| compound | system | functional | remark | result |
|---|---|---|---|---|
| initially unpassivated silicon (111), 2×2 adatom model with rest atoms, after adsorbing 10.4 hydrogen atoms per nm² | in-plane supercell area: 1.53 nm2 | HSE06//r2SCAN+rVV10 | a rebuilt layer, which a real surface needn't reach; r2SCAN+rVV10 missed its lab check on level shifts | highest occupied energy level in the top half of the slab with respect to vacuum -5.15 eV; LUMO level of the upper half of the slab relative to vacuum -3.46 eV |
| 0.25 ML O(hcp)/Ru(0001)-(2×2) | surface Ru atom (bonded to O and 9 Ru, and to 2 C and Co of the adsorbate; 1.0 Å below the adsorbate-free surface's top heavy atom; one of 3 alike) beside intact adsorbed Co(CO)3(NO), adsorbed at a surface density of 0.99 × 10¹⁴ per cm² | r2SCAN ΔSCF on r2SCAN+rVV10 geometries | its lab check passed, but had no case like this | BE(Ru 3d5/2) relative to the Fermi edge with single-line experimental calibration 280.21 eV; XPS chemical shift of Ru 3d5/2 from the substrate component 0.22 eV; initial-state Ru 3d5/2 chemical shift referenced to the substrate signal 0.23 eV; core-hole screening contribution to the Ru 3d5/2 BE shift relative to the substrate signal -0.01 eV |